Calculated properties

formula  symmetry  functional  energy of formation [eV/atom]
AgZn6Ga  R-3, No. 148  r2SCAN  0.03
Fe31Si12  P321, No. 150  r2SCAN  -0.16
V12IrPt3  Pmmm, No. 47  r2SCAN  -0.51
Li2SrNpBr8  P-1, No. 2  r2SCAN+rVV10  -1.82
V4CTe5  C2/m, No. 12  r2SCAN+rVV10  -0.40
Mg3RhCu2  P-3m1, No. 164  r2SCAN  -0.22
Ti3Pd12Al  P4/mmm, No. 123  r2SCAN  -0.67
Sc2ZnAl  Fm-3m, No. 225  r2SCAN  -0.45
RbIrO4  C2/c, No. 15  r2SCAN  -0.98
Rb3U2ZrSe6  C2/m, No. 12  r2SCAN+rVV10  -1.58
SrPd2Ge  Pmmn, No. 59  r2SCAN  -0.72
CuRe2(NH3)4O8  P-1, No. 2  r2SCAN+U+rVV10  -0.96